Computed values

Compound	Space group	Case	Theory	Remark	Result
CsRb4F5	C2/m	(100) surface, 11.6 Å film	PBEsol	-	IP 5.2 eV
Mg2HgZn3Te6	P3m1	neutral Zn-on-Mg antisite (site 2 of 2), 36-atom cell	vdW-DF-cx	-	theoretical largest spacing between adjacent energy levels near the Fermi level 0.728 eV; theoretical energy gap between occupied and unoccupied states 0.728 eV
LaAt3	-	I substituting for At (2-fold site) in a sheet, 1 in 24	PET-MAD-S 1.6 (machine-learned potential)	-	ΔE$_{sub}$ -0.3 eV
La$_2$Rh$_3$Zn (10$\bar{1}$0)	#194	9.6 Å thick film	r²SCAN	-	surface energy per unit area 1.3 J/m^2
La$_3$RhNi$_2$Sn$_3$ (10$\bar{1}$0)	#189	6.4 Å thick film	PBEsol	-	theoretical E$_g$ 0.0 eV
FeAl$_6$	#63	point defect Mn$_\text{Fe}$, 1 in every 4 substituted	LDA	-	N(E) within ~0.4 eV of E$_F$ 0.323 states/eV per atom
Fe$_6$PdNi$_5$	#65	point defect O$_\text{i}^{0}$, 36-atom supercell, referenced to the pure elements	HSE06	doubtful: it includes the strain energy of another functional's geometry	formation energy E$_f$ 0.9 eV
TiSn$_4$S$_5$Se$_5$	#8	-	r2SCAN+rVV10	-	formation energy per atom -0.7 eV per atom